First-principles data

Formula  Space group  Theory  Remark  Formation energy [eV per atom]
Bi2 In4 Sr1  C2/m, No. 12  HSE06  -  -0.23
Co1 Ta3  P4/mmm, No. 123  PET-OMat-S (machine-learned potential)  -  -0.06
Mg6AuAg  I4/mmm  r2SCAN  -  -0.22
Au1 Ca2 N1  R3m, No. 160  r2SCAN  -  -0.91
Be1 Mg3 Se4  I-42m, No. 121  MS-B86bl  -  -1.14
Ag2 Al2 Cu1 Pt1  C2, No. 5  r2SCAN+rVV10  -  -0.30
Ba1 Cu1 O2 Se1 Sr1  I4/mmm, No. 139  PBEsol  -  -1.85
Cd3 Hg1 S1 Se2 Te1  Cm, No. 8  PBEsol  -  -0.44
Cd1 Mg1 S2  P4/mmm, No. 123  PET-OMAD-S (machine-learned potential)  -  -1.00
Cd3 Hg1 Mg2 Se6  P3m1, No. 156  LDA  -  -0.68
Be1 Cd4 Se1 Te4  I-4m2, No. 119  LDA  -  -0.36
Be3 Se2 Te4 Zn3  P1, No. 1  MACE-MPA-0 (machine-learned potential)  -  -0.49
YLaCu  Cmcm  MACE-MPA-0 (machine-learned potential)  doubtful: it relaxed to a cell whose proportions differ from the given one's by over 8%  -0.10
Rh1 Ru6 Ti1  Fm-3m, No. 225  PBEsol  -  -0.08
Br1 Ca4 I1 P2  P2/m, No. 10  LAK  -  -1.73
Al1 As5 Ga3 In1  R3m, No. 160  PBEsol  -  -0.30
Hf1 Ru1 Sn1  F-43m, No. 216  r2SCAN  -  -0.36
Hf2InC MAX phase  -  PBEsol  -  -0.78
MnRh2Si  Fm-3m  PBEsol  -  -0.57
B1 Na1 O4 V1  I-4, No. 82  PBEsol  -  -2.29
Cd2HgZnTe4  Pm  AM05  doubtful: it includes the strain energy of another functional's geometry  -0.34
Sn2Hg2STe2Se  Pm  r2SCAN  doubtful: it includes the strain energy of another functional's geometry  -0.19
Ge3S3Se2Te  P3m1  SevenNet-l3i5 (machine-learned potential)  doubtful: it includes the strain energy of another functional's geometry  -0.11
Sc4 Si3  I-43d, No. 220  HSE06  -  -0.82